First-principles data

InGe2NbO8 (I-4m2)
functional: r²SCAN
lowest ω_opt(Γ) (< 0 if imaginary): 106.3 cm⁻¹
average κ_L at 300 K: 8.606 W m⁻¹ K⁻¹
κ_L perpendicular to c at 300 K: 9.040 W m⁻¹ K⁻¹
lattice thermal conductivity parallel to c (300 K): 7.738 W m⁻¹ K⁻¹
κ_l,avg (300 K, no isotope scattering): 8.656 W m⁻¹ K⁻¹

B-Ta2O5, at 9 GPa
functional: PBEsol
lowest ω_opt(Γ) (< 0 if imaginary): 85.19 cm⁻¹
average high-frequency dielectric constant: 5.810
direction-averaged n(0): 2.410
experiment: Ta2O5 (phase not stated) at ambient pressure: electronic permittivity = 4.84 (from refractive index squared), refractive index = 2.28 (at 400 nm)

NaAgC2 (P4/mmm)
functional: PBE0
lowest ω_opt(Γ) (< 0 if imaginary): 100.8 cm⁻¹

CaTa2O6 (Imm2, no. 44)
functional: PBEsol
lowest ω_opt(Γ) (< 0 if imaginary): -80.07 cm⁻¹
average high-frequency dielectric constant: 5.383
direction-averaged n(0): 2.320

Hg4Zn2S3Se3 (P3m1, no. 156), -2.25% biaxial strain in the (0001) plane
functional: PET-OMAD-S (machine-learned potential)
lowest ω_opt(Γ) (< 0 if imaginary): 15.63 cm⁻¹

GaAl2P2As (I-4m2, no. 119)
functional: PBEsol
lowest ω_opt(Γ) (< 0 if imaginary): 91.57 cm⁻¹
average high-frequency dielectric constant: 9.565
direction-averaged n(0): 3.093

NbTi3Sb2P2 (P3m1, no. 156), +1.5% uniaxial strain along [0001]
functional: PBEsol
lowest ω_opt(Γ) (< 0 if imaginary): 97.66 cm⁻¹

PdCuAsS (P4/nmm, no. 129)
functional: PBEsol
lowest ω_opt(Γ) (< 0 if imaginary): 31.34 cm⁻¹

ZnMnP (P4/nmm, no. 129)
functional: MACE-MPA-0 (machine-learned potential)
lowest ω_opt(Γ) (< 0 if imaginary): 96.12 cm⁻¹

CsInW2O8 (P-3m1, no. 164)
functional: PET-OMat-S (machine-learned potential)
lowest ω_opt(Γ) (< 0 if imaginary): 37.33 cm⁻¹

D019 Ni3Sn, +1.6% biaxial strain in the (0001) plane
functional: PBEsol
lowest ω_opt(Γ) (< 0 if imaginary): 94.41 cm⁻¹

K2HgPbO4 (P2/m, no. 10)
functional: LDA
lowest ω_opt(Γ) (< 0 if imaginary): 50.96 cm⁻¹